compound	system	method	remark	shortest bond length Si-N [Å]	longest bond length Si-N [Å]	bond length Si-F (to the adsorbate) [Å]
bare (0001) β-Si₃N₄	surface Si atom (bonded to 3 N, and to F of the adsorbate; 0.2 Å below the adsorbate-free surface's top heavy atom) beside reacted CF4 (split into CF2 (on N) and 2 × F (on Si)), coverage 0.67 per nm²	r2SCAN+rVV10	the surface is metastable, as it has a lower form; other products may be lower	1.63	1.82	1.58